DFT results

ordered CuIn0.5Al0.5Te2 [#82] by DFT-r2SCAN -> enthalpy of formation -0.4 eV/atom